Cu2Al2S3Se (C2, no. 5), cobalt-for-copper substitution (Co(Cu)), 1 of 8 replaced by PBEsol+DMFT => max. long-lived d moment (PM state) 1.883 Bohr magnetons, largest instantaneous d-shell magnetic moment 1.957 Bohr magnetons
(10-10) Ni3Sn-type UPt3 surface, 9.8 Å thick by optB86b-vdW+SOC => magnetic moment per atom 0.20 μB/atom
(001) GaAl2PAs2 surface (Immm, no. 71), 17.0 Å thick by HSE06 => computed electronic band gap 0.00 eV
Pb3Sn2SSe4 (I4/mmm, no. 139), neutral vacant lead site (Vac(Pb)) (next to 4 S and 2 Se), calculated in a cell of 30 atoms by HSE06 => computed energy separation between the highest filled and lowest empty states 0.000 eV